## interstitial H in amorphous In-Zn oxide (In:Zn = 5:1), charge -1, as a hydroxyl whose O is bonded to In at 2.11 Å, In at 2.25 Å, In at 2.26 Å, with the next O 1.69 Å from H
DFT-r2SCAN results
remark: a learned potential made the glass; this method's wavenumbers just missed their lab check
harmonic O–H bond-stretching wavenumber: 3345 cm⁻¹
O-H bond length: 0.982 Å
net charge on H by Bader partitioning: 0.60 e

## interstitial H in amorphous InGaZnO4 of low density (4.75 g/cm³), charge +1, as a hydroxyl whose O is bonded to In at 2.18 Å, In at 2.26 Å, In at 2.28 Å, with the next O 1.68 Å from H
DFT-r2SCAN results
remark: a learned potential made the glass; this method's wavenumbers just missed their lab check
harmonic O–H bond-stretching wavenumber: 3038 cm⁻¹
O-H bond length: 0.999 Å
net charge on H by Bader partitioning: 0.61 e

## hydrogen interstitial defect in a-In-Ga-O, In/Ga = 2/1, q = +1, H attached to an O that binds In at 2.11 Å, 2.25 Å and 2.31 Å, with the second-nearest O 1.87 Å from H
DFT-r2SCAN results
remark: a learned potential made the glass; this method's wavenumbers just missed their lab check
harmonic O–H bond-stretching wavenumber: 3268 cm⁻¹
O-H bond length: 0.989 Å
net charge on H by Bader partitioning: 0.60 e